Simulation summary

Task: estimate the r²SCAN+rVV10 result for the reaction Ga-O-H* + TiCl4 → Ga-O-TiCl3* + HCl (next cycle's ligand exchange; following O-H* + GaMe3 → O-GaMe2* + CH4 and then O-GaMe2* + H2O → O-GaMe(OH)* + CH4 and then O-GaMe(OH)* + H2O → O-Ga(OH)2* + CH4; the grafted Ga is bonded to one O and one OH of the surface) on α-cristobalite SiO2(101) with 4.9 single silanols per nm² (1.63 nm² cell) (remark: the starting surface has a lower form).
Answer: vacuum-aligned highest occupied eigenvalue of the initial slab -7.76 eV, vacuum-aligned lowest empty level of the slab before the surface reaction -1.70 eV and change in the supercell dipole moment along the outward surface normal from the pre-reaction surface to the TS -0.31 e Å

Task: estimate the r²SCAN+rVV10 result for the reaction N-SiH(NMe2)2* + NH2 → N-SiH(NMe2)(NMeCH2)* + NH3 (hydrogen abstraction by a radical; following N-H* + SiH(NMe2)3 → N-SiH(NMe2)2* + HNMe2; the grafted Si is bonded to one NH of the surface) on β-Si$_3$N$_4$(0001) slab with 6.0 NH$_2$ and 6.0 NH surface sites per nm² (A$_{cell}$ = 1.50 nm²).
Answer: vacuum-aligned highest occupied eigenvalue of the initial slab -4.39 eV, vacuum-aligned lowest empty level of the slab before the surface reaction -0.66 eV and change in the supercell dipole moment along the outward surface normal from the pre-reaction surface to the TS -0.27 e Å